When CF adsorbed on Rh(211) is calculated with rev-vdW-DF2, the shortest interfacial C–Rh bond, adsorbate C to surface Rh is 1.97 Å and the intramolecular C–F bond length of the adsorbed species is 1.34 Å.